| Crystal | Space group | Case | Theory | Remark | ΔE relative to the B1 phase [meV atom⁻¹] |
|---|---|---|---|---|---|
| NiAs-type MgSe | No. 194 | - | DFT (LDA) | doubtful: it includes the strain energy of another functional's geometry | 9.34 |
| LiI | No. 194 | - | PET-OMAD-S (machine-learned potential) | - | 0.45 |
| rock-salt AgCl | Fm-3m | started as P21/m | GFN1-xTB (tight binding) | - | 0.02 |